Experimentally, unstrained LiF (Fm-3m) has a band gap of 13.6 eV (direct, at zone centre). We ran HSE06@PBE on LiF (under uniaxial strain of -0.8% in the [001] direction) and found that its calculated electronic band gap is 11.50 eV.
When RuAl3 [P42/mnm] is calculated with HSE06@PBE, the calculated electronic band gap is 0.50 eV.
When HfAuGa [P6̄m2] (biaxial ε_∥ = +4.5%, (0001) plane) is calculated with DFT (r2SCAN), the calculated electronic band gap is 0.00 eV.
When InAlPSb [Pm] is calculated with DFT (PBE), the calculated electronic band gap is 0.24 eV.
We ran RPBE on Co₂NiSn₂S₂ [C2/m] (under uniaxial strain of +2% in the [001] direction) and found that its calculated electronic band gap is 0.00 eV.
We ran r2SCAN+rVV10 on WVSiN [Pmm2] (remark: doubtful) and found that its calculated electronic band gap is 0.00 eV.
When In7AlN8 [Pm] (-0.5% biaxial strain in the (001) plane) is calculated with rSCAN, the calculated electronic band gap is 0.36 eV.
When V₂TiC₃ [P3̄m1] is calculated with WC, the calculated electronic band gap is 0.00 eV.